DFT results

phosphosilicate glass with one P to eight Si (modelled as Si32P4O74), reaction Si-O + HBr → Si-Br + H-O of one molecule with one Si-O bond, at one 1.61 Å bond picked as typical, with the attacked Si bonded to 4 O, and the leaving O to 2 Si at an angle of 158° to the bond; PBE0-D3(BJ) on r2SCAN+rVV10 geometries (remark: the same calculation in r2SCAN+rVV10 missed its lab check on reaction energies; the glass is a bond-switching model); E(product) − E(empty glass) − E(free molecule) 0.64 eV